Computed values

compound & case & theory & remark & result \\
\hline
the gas-phase reaction BMe2(iBu) → BMe2 + iBu & - & a collision-limit estimate on r2SCAN-D4//PBE0-D3(BJ) & not checked against measurements & log10 of an upper bound on the high-pressure rate constant in s⁻¹ (200 °C) -22.2; log10 of an upper bound on the high-pressure rate constant in s⁻¹ (300 °C) -14.8; log10 of an upper bound on the high-pressure rate constant in s⁻¹ (400 °C) -9.6 \\
AlN (aluminium nitride) & Fe substitutional on Al (Fe_Al), orientation-averaged, defect charge +1, spin moment 4 μ_B, concentration 1·10²⁰ cm⁻³, neglecting scattering by free electrons and holes & PBEsol (partly with r2SCAN force constants) + T-matrix and Boltzmann transport & the same calculation in r2SCAN missed its lab check on dopants that give free carriers; the defect's scattering is probably a little low; leaves out scattering by the defect's spin or reorientation; the force constants are rough; sensitive to a small gap between the defect's levels & lattice thermal conductivity at 300 K (free paths limited by boundaries to 20 nm) 26.2 W/(m K); lattice thermal conductivity at 300 K (free paths limited by boundaries to 100 nm) 50.6 W/(m K); lattice thermal conductivity at 300 K (free paths limited by boundaries to 1000 nm) 79.7 W/(m K) \\
Cl⁻ formation from gaseous WH₂Cl₄ by electron-induced ion-pair dissociation, leaving WH₂Cl₃⁺ & - & r2SCAN-D4//ωB97X-D3(BJ) & not checked against measurements & thermochemical threshold energy at 0 K 7.41 eV \\
HI adsorbed on δ-Ni₂Si(100) (b < a < c setting) with Ni termination & - & RPBE//rev-vdW-DF2 & the same calculation in rev-vdW-DF2 missed its lab check on binding energies & harmonic free energy of adsorption at 10 Pa (200 °C) 0.73 eV; harmonic free energy of adsorption at 10 Pa (300 °C) 0.95 eV; harmonic free energy of adsorption at 10 Pa (400 °C) 1.15 eV \\
amorphous In-Ga oxide (In:Ga = 1:1) & O atom (neighbours Ga at 1.83 Å (which has 3 O), In at 2.24 Å (6 O), In at 2.36 Å (7 O), In at 2.59 Å (6 O); 2.9 Å from the defect) at an O vacancy (charge +1; the missing O was bonded to 1 In and 2 Ga; nearest metals Ga at 1.7 Å, Ga at 1.7 Å, In at 2.6 Å, In at 3.6 Å and In at 3.9 Å) & HSE06 on r2SCAN geometries & a learned potential made the glass; this form is never the stable one in HSE06 & net s spin on the atom (in its PAW sphere) 0.006 electrons; net p spin on the atom (in its PAW sphere) 0.105 electrons \\
cerium-substituted P21/c ZrO₂ (12.5% of cation sites) with the dopants filling adjacent cation planes in turn, the planes stacked along the polar phase's b axis & fully relaxed Zr₂₈Ce₄O₆₄ supercell & GGA-PBEsol & - & shortest edge of the pseudocubic cell 5.187 Å; middle edge of the pseudocubic cell 5.250 Å; longest edge of the pseudocubic cell 5.329 Å \\
4H-carborundum & B substitutional on Si paired with O in an interstitial position (B_Si–Oᵢ), 4H polytype, charge 0, spin 1/2, on the hexagonal site of Si, about C1 symmetry, nucleus: Si with 4 C at 1.82 to 1.89 Å, 1.82 Å from the atom with the most spin, mean of 2 alike & HSE & - & net spin on the atom (in its Voronoi cell) 0.014 electrons; net s spin on the atom (in its PAW sphere) -0.004 electrons; net p spin on the atom (in its PAW sphere) -0.008 electrons; net d spin on the atom (in its PAW sphere) 0.013 electrons \\
Si-Ge bond breaking by F⁻(aq) in SiGe modeled as a SiH₂F-GeH₃ cluster & explicit solvation by 3 further H2O, 1 mol dm⁻³ etchant, by an associative mechanism & ωB97M-V/C-PCM//B3LYP-D4 & this method missed its lab check; in ωB97M-V/SMD it lies below a neighboring minimum, so is no barrier from that side & Gibbs energy of the second transition state relative to the separated reactants (Si-O forms, 25 °C) 28.5 kJ/mol \\
Ru substituting for Si at the Σ11 (113)[1-10] symmetric tilt grain boundary in fluorite CoSi2 & 1.07 solute atoms per nm² & r²SCAN & not checked against measurements & segregation energy from the same sort of site in bulk CoSi2 (negative if bound) (most stable site) -1.00 eV \\
Pt(111) with 0.9 F per nm² on its terrace & etch step *PtF5 + *F → PtF6(g) (the Pt is an adatom, and takes F from the terrace), 1.07 nm² cell & rev-vdW-DF2//r2SCAN+rVV10 & not checked against measurements; its electronic state is in doubt; other bonds change too; the open-shell product is less sure & reaction energy (to the separated products) 3.20 eV; desorption energy of the gaseous product 3.09 eV; desorption energy of the gaseous product (from its lowest adsorbed form found) 3.08 eV \\
Ge-Si bond breaking by F⁻(aq) in SiGe modeled as a GeH(SiH₃)F-SiH₃ cluster & explicit solvation by 3 further H2O, 1 mol dm⁻³ etchant, by an associative mechanism & LC-ωPBE-D3(BJ)/SMD//B3LYP-D4 & this method missed its lab check; ωB97M-V's barriers for Ge and SiGe are far above those from measured etch rates & Gibbs energy barrier at 25 °C (largest rise from the reactants or any minimum reached first) 162.4 kJ/mol; log10 of the Eyring rate per bond in s⁻¹ (25 °C, 1 mol/L of etchant) -15.7 \\
amorphous In-Ga-Zn oxide (In:Ga:Zn = 1:2:1) & O atom (bonded to 2 In and 2 Zn; 3.51 Å from the defect) at an O vacancy (charge 0; the missing O was bonded to 1 In, 1 Ga and 1 Zn; nearest metals Ga at 1.6 Å, Zn at 1.8 Å, In at 2.0 Å, Zn at 3.4 Å and Ga at 3.5 Å) & HSE06 on r2SCAN geometries & such values missed their lab check; a learned potential made the glass & quadrupole coupling C_Q of ¹⁷O -1.67 MHz \\